Calculated properties

Task: estimate the r2SCAN result for an O atom (bonded to 2 In and 2 Ga; to 2 In and 1 Ga without the defect; 3.86 Å from the defect) at an O vacancy holding two H (charge +2; as one H on metal and a hydroxyl; the missing O was bonded to 3 Ga; nearest metals Ga at 1.9 Å, Ga at 2.0 Å, Ga at 2.4 Å, In at 3.3 Å and Ga at 3.3 Å) in amorphous In-Ga-O with In:Ga = 1:1 (remark: such values missed their lab check; a learned potential made the glass).
Answer: C_Q(¹⁷O) 3.28 MHz and EFG asymmetry parameter η 0.42

Task: estimate the HSE06 on r2SCAN+rVV10 geometries result for polar orthorhombic (Pca21) Hf0.25Zr0.75O2 with Sr on 6.25% of the cation sites and compensating vacancies on 3.12% of the O sites (stress-free, one quasi-random Zr23Hf7Sr2O62 cell, uniform polarization reversal with oxygen crossing the cation planes, through Pbcm).
Answer: calculated band gap (at the transition state) 4.88 eV